Calculated properties

[DLPNO-CCSD(T)/CBS//B3LYP-D4 plus ωB97M-V/SMD solvation] aqueous NH₂O⁻ cleavage of the Si-Sb bond of the SiH₂(OH)-SbH₂ cluster, a model of antimony-doped silicon, microsolvated by 3 extra waters, 1 mol/L etchant, associative route (remark: this method missed its lab check): ΔG of the reactant complex vs. separated reactants (25 °C) = -22.4 kJ mol⁻¹, first transition-state free energy referenced to the reactants at infinite separation (silicon–oxygen bond formation, 25 °C) = 18.2 kJ mol⁻¹, Gibbs free energy at 25 °C of adduct intermediate Int1 referenced to the infinitely separated reactants = -32.4 kJ mol⁻¹, ΔG‡(TS2) with respect to the separated reactants for Si–Sb bond scission at 25 °C = -21.6 kJ mol⁻¹, ΔG(separated reactants → Int2) at 25 °C, with the bond cleaved and a new substituent on the central atom = -48.2 kJ mol⁻¹, ΔG(separated reactants → H-transfer TS3) at 25 °C = -17.6 kJ mol⁻¹
[ωB97M-V/C-PCM//B3LYP-D4] aqueous cleavage of the Si-C bond of SiH-CH2 at a corner of the cage Si4(CH2)6, whose other corners bear H (a cluster model of SiC) by water, 3 additional explicit water molecules, pure water, associative mechanism (remark: this method missed its lab check): ΔG of the reactant complex vs. separated reactants (25 °C) = 29.7 kJ mol⁻¹, Gibbs free energy of the intermediate (adduct) relative to the separated reactants at 25 °C = 196.4 kJ mol⁻¹, free energy of the second transition state (Si–C bond breaking and hydrogen transfer) relative to the isolated reactants at 25 °C = 234.3 kJ mol⁻¹, Gibbs free energy of the product complex relative to the separated reactants at 25 °C = -45.2 kJ mol⁻¹
[r2SCAN-D4/SMD//B3LYP-D4] water-induced Si–Ge bond scission in aqueous Si(OH)₃-Ge(SiH₃)₃ (a molecular model of SiGe), 3 additional explicit water molecules, pure water, associative mechanism (remark: this method missed its lab check): ΔG of the reactant complex vs. separated reactants (25 °C) = -0.8 kJ mol⁻¹, Gibbs free energy at 25 °C of adduct intermediate Int1 referenced to the infinitely separated reactants = 54.3 kJ mol⁻¹, Gibbs energy of the Si–Ge cleavage/H-transfer transition state TS2 at 25 °C relative to the reactants at infinite separation = 48.2 kJ mol⁻¹, ΔG(separated reactants → Int2) at 25 °C, with the bond cleaved and a new substituent on the central atom = 18.8 kJ mol⁻¹, Gibbs free energy of the product complex relative to the separated reactants at 25 °C = -67.5 kJ mol⁻¹
[ωB97M-V/SMD//B3LYP-D4] Ge–Ge bond scission in GeH₂(OH)-GeH₃ (Ge cluster model) by aqueous OH⁻ in the presence of N(CH₃)₄⁺, associative mechanism, 3 additional explicit waters, preformed etchant complex at 1 mol/L (remark: this method missed its lab check): ΔG of the reactant complex vs. separated reactants (25 °C) = 6.9 kJ mol⁻¹, Gibbs free energy of the first transition state (Ge-O bond formation and H transfer) relative to the separated reactants at 25 °C = 34.0 kJ mol⁻¹, Gibbs free energy at 25 °C of adduct intermediate Int1 referenced to the infinitely separated reactants = 21.4 kJ mol⁻¹, ΔG(TS2, Ge–Ge cleavage) vs. separated reactants at 25 °C = 57.5 kJ mol⁻¹, ΔG(separated reactants → Int2) at 25 °C, with the bond cleaved and a new substituent on the central atom = 44.4 kJ mol⁻¹, ΔG(separated reactants → H-transfer TS3) at 25 °C = 69.6 kJ mol⁻¹
[ωB97M-V/SMD//B3LYP-D4] aqueous cleavage of the Si-Sb bond of Si(OH)3-SbH2 (a cluster model of antimony-doped silicon) by HF, microsolvated by 3 extra waters, 1 mol/L etchant, associative route (remark: this method missed its lab check): ΔG of the reactant complex vs. separated reactants (25 °C) = 23.2 kJ mol⁻¹, Gibbs free energy of the first transition state (Si-F bond formation and 2 H transfers) relative to the separated reactants at 25 °C = 54.2 kJ mol⁻¹, Gibbs free energy at 25 °C of adduct intermediate Int1 referenced to the infinitely separated reactants = 39.8 kJ mol⁻¹, ΔG‡(TS2) with respect to the separated reactants for Si–Sb bond scission at 25 °C = 46.6 kJ mol⁻¹, ΔG(separated reactants → Int2) at 25 °C, with the bond cleaved and a new substituent on the central atom = 14.1 kJ mol⁻¹, ΔG(separated reactants → H-transfer TS3) at 25 °C = 16.9 kJ mol⁻¹
[r2SCAN-D4/SMD//B3LYP-D4] the aqueous cleavage of the Si-O bond of Si(CH2NH2)(OH)2-OSiH3 (a cluster model of a low-k film or a silane's monolayer) by HF, 3 further explicit waters, etchant at 1 mol/L, associative path (remark: this method missed its lab check): ΔG of the reactant complex vs. separated reactants (25 °C) = -43.8 kJ mol⁻¹, first transition-state free energy referenced to the reactants at infinite separation (silicon–fluorine bond formation, 25 °C) = -12.7 kJ mol⁻¹, Gibbs free energy of the intermediate (adduct) relative to the separated reactants at 25 °C = -28.3 kJ mol⁻¹, ΔG‡(TS2) with respect to the separated reactants for Si–O bond scission at 25 °C = 4.4 kJ mol⁻¹, Gibbs free energy of the product complex relative to the separated reactants at 25 °C = -27.5 kJ mol⁻¹
[LC-ωPBE-D3(BJ)/SMD//B3LYP-D4] reaction Si(SiH₃)₂(OH)-SiH₃ + NH₃ (Si-Si cleavage, aqueous, Si cluster model), microsolvated by 3 extra waters, 1 mol/L etchant, associative route (remark: this method missed its lab check): ΔG of the reactant complex vs. separated reactants (25 °C) = 17.8 kJ mol⁻¹, Gibbs free energy at 25 °C of adduct intermediate Int1 referenced to the infinitely separated reactants = 60.0 kJ mol⁻¹, ΔG(separated reactants → Int2) at 25 °C, with the bond cleaved and a new substituent on the central atom = 119.7 kJ mol⁻¹, ΔG(separated reactants → H-transfer TS3) at 25 °C = 117.1 kJ mol⁻¹, Gibbs free energy of the product complex relative to the separated reactants at 25 °C = -22.9 kJ mol⁻¹
[r2SCAN-D4/SMD//B3LYP-D4] Si-H bond of Si(OH)₃-H oxidized by aqueous H₂O₂ in the presence of F⁻, +3 explicit H2O, [preassociated etchant] = 1 M, stepwise oxidation (remark: this method missed its lab check): ΔG of the reactant complex vs. separated reactants (25 °C) = -5.9 kJ mol⁻¹, Gibbs free energy of the first transition state (Si-O bond formation and 3 H transfers) relative to the separated reactants at 25 °C = 62.2 kJ mol⁻¹, Gibbs free energy of the intermediate (adduct) relative to the separated reactants at 25 °C = 46.6 kJ mol⁻¹, ΔG(25 °C) for separated reactants → TS2 (Si–H and O–O cleavage with H–O formation and H transfer) = 49.6 kJ mol⁻¹, Gibbs free energy of the product complex relative to the separated reactants at 25 °C = -449.1 kJ mol⁻¹
[ωB97M-V/C-PCM//B3LYP-D4] wet-etch step in which aqueous F⁻ with NH₄⁺ cleaves the Si-Si bond of Si(SiH₃)₂F-SiH₃ (cluster model of Si), associative mechanism, 3 additional explicit waters, preformed etchant complex at 1 mol/L (remark: this method missed its lab check): ΔG of the reactant complex vs. separated reactants (25 °C) = 10.7 kJ mol⁻¹, first transition-state free energy referenced to the reactants at infinite separation (silicon–fluorine bond formation, 25 °C) = 52.7 kJ mol⁻¹, Gibbs free energy at 25 °C of adduct intermediate Int1 referenced to the infinitely separated reactants = 6.9 kJ mol⁻¹, ΔG(separated reactants → Int2) at 25 °C, with the bond cleaved and a new substituent on the central atom = 67.7 kJ mol⁻¹, Gibbs free energy change from the separate reactants to transition state 3 (forming the Si–O bond and transferring H) at 25 °C = 76.0 kJ mol⁻¹, Gibbs free energy of the product complex relative to the separated reactants at 25 °C = -85.9 kJ mol⁻¹
[ωB97M-V/SMD//B3LYP-D4] rupture of the silicon–oxygen bond of the low-k organosilicate model compound Si(CH₃)₂(OH)-OSiH₃ by the combined action of H₃PO₄ and H₃O⁺ in an aqueous medium, reactants plus 3 explicit H2O, preformed etchant complex conc. 1 M, direct non-adduct route (remark: this method missed its lab check): ΔG of the reactant complex vs. separated reactants (25 °C) = 20.2 kJ mol⁻¹, Gibbs free energy of the transition state (Si–O formation, Si–O cleavage and 2 H transfers) relative to the separated reactants at 25 °C = 88.0 kJ mol⁻¹, Gibbs free energy of the product complex relative to the separated reactants at 25 °C = 30.2 kJ mol⁻¹
[ωB97M-V/SMD//B3LYP-D4] the aqueous cleavage of the Si-Cl bond of Si(OH)3-Cl by water (helped by HF), 3 further explicit waters, etchant at 1 mol/L, direct path with no adduct (remark: this method missed its lab check): ΔG of the reactant complex vs. separated reactants (25 °C) = 20.1 kJ mol⁻¹
[PBE0-D3(BJ)/SMD//B3LYP-D4] cleavage of the Si–Cl bond in the Si(SiH₃)₃–Cl cluster model of halogen-etched silicon by HF₂⁻ in aqueous solution, microsolvated by 4 extra waters, 1 mol/L etchant, associative route (remark: this method missed its lab check): ΔG of the reactant complex vs. separated reactants (25 °C) = 24.3 kJ mol⁻¹, Gibbs free energy of the intermediate (adduct) relative to the separated reactants at 25 °C = -6.8 kJ mol⁻¹, Gibbs free energy of the product complex relative to the separated reactants at 25 °C = -16.5 kJ mol⁻¹
[ωB97M-V/SMD//B3LYP-D4] the aqueous cleavage of the B-O bond of B(OH)F-OSi(OH)3 (a cluster model of borosilicate glass) by two HF, 3 further explicit waters, etchant at 1 mol/L, its parts already together, associative path (remark: this method missed its lab check): ΔG of the reactant complex vs. separated reactants (25 °C) = 19.4 kJ mol⁻¹, Gibbs free energy of the first transition state (B-F bond formation and H transfer) relative to the separated reactants at 25 °C = 38.8 kJ mol⁻¹, Gibbs free energy of the intermediate (adduct) relative to the separated reactants at 25 °C = -9.7 kJ mol⁻¹, Gibbs free energy of the product complex relative to the separated reactants at 25 °C = -31.5 kJ mol⁻¹
[LC-ωPBE-D3(BJ)/SMD//B3LYP-D4] HF/H₃O⁺ etching of the Si-H bond of the Si(GeH₃)₃-H cluster (model for SiGe) in water, reactants plus 3 explicit H2O, preformed etchant complex conc. 1 M, direct non-adduct route (remark: this method missed its lab check): ΔG of the reactant complex vs. separated reactants (25 °C) = 28.1 kJ mol⁻¹, Gibbs free energy of activation for Si–F bond formation, Si–H bond cleavage and 3 H transfers at 25 °C relative to the separated reactants = 111.8 kJ mol⁻¹, Gibbs free energy of the product complex relative to the separated reactants at 25 °C = -26.5 kJ mol⁻¹
[LC-ωPBE-D3(BJ)/SMD//B3LYP-D4] water-induced Ge–Si bond scission in aqueous Ge(SiH₃)(OH)₂-SiH₃ (a molecular model of SiGe), without additional explicit water molecules, etchant 1 mol L⁻¹, direct path (no adduct) (remark: this method missed its lab check): ΔG of the reactant complex vs. separated reactants (25 °C) = 12.1 kJ mol⁻¹, G(TS) − G(separated reactants) at 25 °C for forming Ge-O, breaking Ge-Si and transferring H = 195.0 kJ mol⁻¹, Gibbs free energy of the product complex relative to the separated reactants at 25 °C = -9.9 kJ mol⁻¹
[LC-ωPBE-D3(BJ)/SMD//B3LYP-D4] reaction of the OH⁻ anion with Ge(OH)₃–OGe(OH)₃ (model compound for GeO₂) that cleaves the Ge–O linkage in water, microsolvated by 4 extra waters, 1 mol/L etchant, associative route (remark: this method missed its lab check): ΔG of the reactant complex vs. separated reactants (25 °C) = -20.1 kJ mol⁻¹, Gibbs free energy of the first transition state (Ge-O bond formation and H transfer) relative to the separated reactants at 25 °C = -7.0 kJ mol⁻¹, Gibbs free energy of the intermediate (adduct) relative to the separated reactants at 25 °C = -26.3 kJ mol⁻¹, ΔG‡(TS2) with respect to the separated reactants for Ge–O bond scission at 25 °C = 9.6 kJ mol⁻¹, Gibbs free energy of the product complex relative to the separated reactants at 25 °C = -20.3 kJ mol⁻¹
[ωB97M-V/SMD//B3LYP-D4] the aqueous cleavage of the B-F bond of [BF3-F]⁻ by water (helped by HF), 3 further explicit waters, etchant at 1 mol/L, direct path with no adduct (remark: this method missed its lab check): ΔG of the reactant complex vs. separated reactants (25 °C) = 26.4 kJ mol⁻¹, free-energy barrier from the separated reactants at 25 °C for forming B–O and breaking B–F with 3 H transfers = 139.0 kJ mol⁻¹, Gibbs free energy of the product complex relative to the separated reactants at 25 °C = 48.3 kJ mol⁻¹
[ωB97M-V/SMD//B3LYP-D4] the aqueous cleavage of the Si-Ge bond of Si(GeH3)(SiH3)(OH)-GeH3 (a cluster model of SiGe) by water, 3 further explicit waters, in pure water, direct path with no adduct (remark: this method missed its lab check): ΔG of the reactant complex vs. separated reactants (25 °C) = 14.2 kJ mol⁻¹, Gibbs energy of the first transition state relative to the separated reactants (Si-O forms, Si-Ge breaks and 2 H transfers, 25 °C) = 89.9 kJ/mol, ΔG(INT) relative to isolated reactants (bond cleaved, new group on central atom, T = 25 °C) = 71.8 kJ mol⁻¹, ΔG(separated reactants → TS2) at 25 °C with 2 H transfers in TS2 = 77.5 kJ mol⁻¹, Gibbs free energy of the product complex relative to the separated reactants at 25 °C = -62.0 kJ mol⁻¹
[ωB97M-V/SMD//B3LYP-D4] aqueous SiF₃-OSi(OH)₃ + H₃PO₄ reaction (Si–O cleavage, SiO₂ cluster model), microsolvated by 2 extra waters, 1 mol/L etchant, associative route (remark: this method missed its lab check): ΔG of the reactant complex vs. separated reactants (25 °C) = 11.4 kJ mol⁻¹, first transition-state free energy referenced to the reactants at infinite separation (silicon–oxygen bond formation, 25 °C) = 13.2 kJ mol⁻¹, Gibbs free energy at 25 °C of adduct intermediate Int1 referenced to the infinitely separated reactants = 0.1 kJ mol⁻¹, Gibbs free energy change ΔG on going from the separated reactants to the second TS (Si–O bond formation) at 25 °C = 25.9 kJ mol⁻¹, ΔG(IM2) relative to isolated reactants (adduct, T = 25 °C) = 13.0 kJ mol⁻¹, G(TS3, 2 H transfers) − ΣG(isolated reactants) at 25 °C = 46.6 kJ mol⁻¹
[PBE0-D3(BJ)/SMD//B3LYP-D4] breaking of the Si-N bond of the SiN_x model cluster Si(NHSiH₃)(NH₂)₂-NH₂ by the H₃PO₄/H₃O⁺ pair in water, associative mechanism, 3 additional explicit waters, preformed etchant complex at 1 mol/L (remark: this method missed its lab check): ΔG of the reactant complex vs. separated reactants (25 °C) = -48.5 kJ mol⁻¹, first transition-state free energy referenced to the reactants at infinite separation (silicon–oxygen bond formation, 25 °C) = -27.4 kJ mol⁻¹, Gibbs free energy at 25 °C of adduct intermediate Int1 referenced to the infinitely separated reactants = -99.4 kJ mol⁻¹, ΔG(IM2) relative to isolated reactants (adduct, T = 25 °C) = -100.2 kJ mol⁻¹, ΔG‡(TS2) with respect to the separated reactants for Si–N bond scission at 25 °C = -64.7 kJ mol⁻¹, Gibbs free energy of the product complex relative to the separated reactants at 25 °C = -161.8 kJ mol⁻¹
[LC-ωPBE-D3(BJ)/SMD//B3LYP-D4] aqueous oxidation of the Si-Sb bond of SiH2(OH)-SbH2 (a cluster model of antimony-doped silicon) by ClO⁻, 3 extra explicit waters, c(etchant) = 1 mol/L, oxidation in one step (remark: this method missed its lab check): ΔG of the reactant complex vs. separated reactants (25 °C) = 20.4 kJ mol⁻¹, Gibbs energy of the transition state relative to the separated reactants (Si-O forms, Sb-O forms, Si-Sb breaks and O-Cl breaks, 25 °C) = 43.9 kJ/mol, Gibbs free energy of the product complex relative to the separated reactants at 25 °C = -378.2 kJ mol⁻¹
[PBE0-D3(BJ)/SMD//B3LYP-D4] aqueous-phase HCl attack that cleaves the Ge–O bond of the Ge-silicate model cluster GeF₃-OSi(OH)₃, associative mechanism, 3 additional explicit waters, preformed etchant complex at 1 mol/L (remark: this method missed its lab check): ΔG of the reactant complex vs. separated reactants (25 °C) = 10.2 kJ mol⁻¹, Gibbs free energy at 25 °C of adduct intermediate Int1 referenced to the infinitely separated reactants = -32.1 kJ mol⁻¹, Gibbs free energy change ΔG on going from the separated reactants to the second TS (Ge–O bond formation) at 25 °C = -9.1 kJ mol⁻¹, ΔG(IM2) relative to isolated reactants (adduct, T = 25 °C) = -24.1 kJ mol⁻¹, relative Gibbs energy of intermediate 3 (adduct, 25 °C, separated reactants = 0) = -29.6 kJ mol⁻¹, Gibbs free energy of the fourth intermediate (adduct) relative to the separated reactants at 25 °C = -12.0 kJ mol⁻¹
[PBE0-D3(BJ)/SMD//B3LYP-D4] the aqueous cleavage of the B-O bond of B(OH)F-OSi(OH)3 (a cluster model of borosilicate glass) by H3PO4 with H3O⁺, 3 further explicit waters, etchant at 1 mol/L, its parts already together, associative path (remark: this method missed its lab check): ΔG of the reactant complex vs. separated reactants (25 °C) = 16.2 kJ mol⁻¹, first transition-state free energy referenced to the reactants at infinite separation (boron–oxygen bond formation, 25 °C) = 38.3 kJ mol⁻¹, Gibbs free energy of the intermediate (adduct) relative to the separated reactants at 25 °C = 17.5 kJ mol⁻¹, Gibbs energy of the B–O cleavage/H-transfer transition state TS2 at 25 °C relative to the reactants at infinite separation = 52.9 kJ mol⁻¹, Gibbs free energy of the product complex relative to the separated reactants at 25 °C = 33.2 kJ mol⁻¹
[ωB97M-V/SMD//B3LYP-D4] reaction of H₃O⁺(aq) with the InAs model cluster In(OH)₂(H₂O)-AsH₂ that hydrolyzes the In–As bond, hydrolysis reaction, 6 additional explicit waters, etchant concentration 1 mol/L (remark: this method missed its lab check; includes the metal's uptake of water; the metal may hold too few waters): ΔG of the reactant complex vs. separated reactants (25 °C) = -52.3 kJ mol⁻¹, free energy of the first TS referenced to the isolated reactants, 3 H transferred, T = 25 °C = 42.3 kJ mol⁻¹, free energy of the intermediate with respect to the isolated reactants at 25 °C (bond unbroken, no new group on the metal center except water) = -17.8 kJ mol⁻¹, Gibbs free energy of the product complex relative to the separated reactants at 25 °C = -17.1 kJ mol⁻¹